* WFe2Rh5 (I4/mmm): r2SCAN magnetic moment 0.00 μB per atom
* KCaCoCl5 (#15): r2SCAN+U+rVV10 hole mass (at 16° from the normal to the ab plane) 8.1 m_e, hole mass (at 16° from a) 10 m_e